r2SCAN+rVV10 run on Nd7MnBr12 [R-3] finished: total magnetic moment μ_tot excluding 4f electrons = 0.00 μB per formula unit
r2SCAN+U run on WNbBa2O6 [#225] finished: oxygen 2p occupation number per atom = 5.0, oxygen 2p band centre (filled states only, valence band top at zero) = -4.64 eV